Computed values

When ZnIn2Se4 [P-42m, tetragonal] ((001) in-plane biaxial strain of +1%) is calculated with r²SCAN, the E_strain is 0.872 meV per atom and the direction-averaged in-plane stress σ_ip (positive for tension) is 0.505 GPa.

When Sc3AlN4 [Cmmm, orthorhombic] ((001) in-plane biaxial strain of -0.5%) is calculated with M05-2X, the calculated direct band gap is 4.131 eV.

We ran r²SCAN on Ca2Sc2O5 [C2/m, monoclinic] (remark: doubtful) and found that its directionally averaged hole effective mass (harmonic mean) is 1.447 m0.

When MnIn12 [Im-3] is calculated with PBEsol, the density of states N(E) averaged over approximately E_F ± 0.4 eV is 0.500 states/eV per atom, the spin polarisation near the Fermi level is -15.74 % and the largest local spin magnetic moment μ_spin is 3.678 μ_B.